{"formula": "BaYCuTe3", "sg": "Cmcm", "xc": "vdW-DF3-opt1", "formation energy [eV/atom]": -1.28}
{"formula": "Ni4IrW", "sg": "F-43m", "case": "-0.5% biaxial strain in the (001) plane", "xc": "PBEsol", "volume per atom [Å^3/atom]": 11.5}
{"formula": "SnCaCs2O4", "sg": "P2/m", "xc": "r2SCAN+D3(BJ)", "remark": "doubtful: it includes the strain energy of another functional's geometry", "formation energy [eV/atom]": -2.09}
{"formula": "AlIn3N3Sb", "sg": "Pm", "xc": "r²SCAN", "formation energy [eV/atom]": -0.18}
{"formula": "Al4Ni2CoMn", "sg": "P4/mmm", "xc": "r2SCAN-L", "electronic density of states near the Fermi level (within about 0.2 eV) [states/eV per atom]": 0.598}
{"formula": "NaKRbSb", "sg": "P-3m1", "xc": "PET-MAD-S 1.6+D3(BJ) (machine-learned potential)", "volume per atom [Å^3/atom]": 38.5}
{"formula": "Fe2Ni5Mn", "sg": "I4/mmm", "case": "-3% biaxial strain in the (001) plane, other dimensions held", "xc": "PBEsol", "remark": "doubtful", "energy difference ΔE with respect to the unstrained lattice [meV per atom]": 28.52}
{"formula": "C4H5ClN2O4", "sg": "P21/c", "case": "at 4.5 GPa", "xc": "LDA", "average electron effective mass [mₑ]": 2.38}
{"formula": "In4Al3P4As3", "sg": "R3m", "case": "at 0.5 GPa", "xc": "HSE06", "computed E_gap [eV]": 1.60}
{"formula": "MgCd2SSe2", "sg": "Imm2", "xc": "r²SCAN", "formation energy [eV/atom]": -1.03}
{"formula": "Y5HfN6", "sg": "C2/m", "case": "at 15 GPa", "xc": "r²SCAN", "unit-cell parameter a [angstrom]": 5.770, "length of lattice vector b [angstrom]": 9.991, "c-axis lattice parameter [angstrom]": 5.765, "D_calc [g cm⁻³]": 7.495, "mean nearest-neighbor separation [angstrom]": 2.296, "min. N–1NN distance [angstrom]": 2.252}
{"formula": "GaScYN3", "sg": "Imm2", "case": "at 10 GPa", "xc": "r²SCAN", "average electron effective mass [mₑ]": 0.37}